(0001) face of ruthenium with 25% of its hcp hollows filled by oxygen in a 2×2 superstructure, surface Ru atom (bonded to H, O and 9 Ru; 1.1 Å below the adsorbate-free surface's top heavy atom) beside the adsorbed product of the step NH3 → NH2* + H* (NH3 dissociates at a bond to H), adsorbed at a surface density of 0.99 × 10¹⁴ per cm² by r2SCAN+rVV10 (remark: the product may have lower forms) => bond distance R(Ru–H) 1.95 Å, bond distance R(Ru–O) 2.01 Å, smallest bond length d(Ru–Ru) 2.54 Å, longest Ru–Ru bond length 2.86 Å